1. Cr at the (11-24)[1-100] symmetric tilt grain boundary of hcp Ru, replacing Ru at the most open boundary site, coverage of one solute atom per 0.65 nm²: DFT (r2SCAN) (remark: this method missed its lab check) solute binding energy relative to a substitutional site in bulk Ru, negative if bound -0.11 eV
2. In at the coincidence interface of Ru(0001) with O-terminated α-quartz SiO2(0001), one solute atom per 0.82 nm², matched at 13:4 surface cells, rotated by 13.9°, SiO2 strained by -0.9% and -0.9%: DFT-PBEsol (remark: not checked against measurements; an idealized interface, with no sites tried inside the SiO2) segregation energy at the most stable site, relative to a substitutional site in bulk Ru (negative = favorable segregation) -1.76 eV
3. F solute at the coincidence interface between Ru(0001) and Ti(0001), 1 solute per 1.01 nm², 16:13 surface unit cell match, twist angle 13.9°, Ti strain 2.2% and 2.2%: DFT (r2SCAN) (remark: not checked against measurements; an idealized interface, with no sites tried inside the Ti; a lower structure may exist; a lower, rearranged form isn't counted) segregation energy at the most stable site, relative to a substitutional site in bulk Ru (negative = favorable segregation) -5.47 eV
4. interfacial In in the Ru(0001)/β-Si3N4(0001) coincidence-lattice supercell, one solute per 1.58 nm² of interface, lattice-matched at 25:3 surface cells with a 30° twist, mismatch strain of 2.6% and 2.6% taken up by Si3N4: DFT (r2SCAN) (remark: not checked against measurements; an idealized interface, with no sites tried inside the Si3N4) segregation energy at the most stable site, relative to a substitutional site in bulk Ru (negative = favorable segregation) -1.59 eV